When BiAuSrBa [P4/nmm, tetragonal] is calculated with r2SCAN, the E_f is -1.01 eV atom⁻¹.

We ran r2SCAN on ThMn12-type Fe₁₂Zr and found that its E_f is 0.00 eV atom⁻¹.

We ran LAK on Li₂RbBP₂ [I4/mmm, tetragonal] and found that its E_f is -0.61 eV atom⁻¹.

We ran r2SCAN on In₂Cu₃CoTi₂ [Pn3̄m, cubic] and found that its E_f is -0.17 eV atom⁻¹.

When Zr2NCl2 [P-3m1] is calculated with PBE, the E_f is -1.75 eV atom⁻¹.

When Y₂LiNaO₄ [Pmma, orthorhombic] is calculated with r2SCAN, the E_f is -3.09 eV atom⁻¹.

When Ta₄HfC₄N [I4/m, tetragonal] is calculated with r2SCAN, the E_f is -0.91 eV atom⁻¹.

We ran PBE on Mo₂SrP₂ [I4/mmm, tetragonal] and found that its E_f is -0.64 eV atom⁻¹.

We ran r2SCAN on CeLi₂As₂ [P3̄m1, trigonal] and found that its E_f is -1.15 eV atom⁻¹.

When Cu3NbPdS4 [I222] is calculated with r2SCAN+rVV10, the E_f is -0.55 eV atom⁻¹.

We ran r2SCAN+rVV10 on InEu₂KS₄ [I4̄2m, tetragonal] and found that its E_f is -1.68 eV atom⁻¹.

When Hf₅Si₃N [P6₃/mcm, hexagonal] is calculated with r2SCAN, the E_f is -1.10 eV atom⁻¹.

When Sc2Ni2SnTe [P-4m2] is calculated with PBE, the E_f is -0.80 eV atom⁻¹.

When CaC₂ [C2/m, monoclinic] is calculated with r2SCAN, the E_f is -0.12 eV atom⁻¹. As measured, CaC2 (C11, I4/mmm) has a formation enthalpy of -59.8 kJ/mol (298 K).

When PaCsS₃ [P6₃/mmc, hexagonal] is calculated with r2SCAN+rVV10, the E_f is -1.83 eV atom⁻¹.

When Ti₂NCl₂ MXene is calculated with rev-vdW-DF2, the E_f is -1.86 eV atom⁻¹.